DFT results

At the HSE level, a thin (11-20)-oriented layer of BaGeAs (t ≈ 9 Å, outermost As atoms replaced with Al) shows a density of states N(E) averaged over approximately EF ± 0.2 eV of 0.407 states/eV per atom.